First-principles data

We ran PBEsol on Sc₂BiAlO₆ [R3] (under uniaxial strain of +2% in the [0001] direction, other dimensions fixed) and found that its calculated bandgap energy is 2.6 eV.

We ran PBE0 on AlCd2InO5 [P63/mmc] and found that its calculated bandgap energy is 2.4 eV.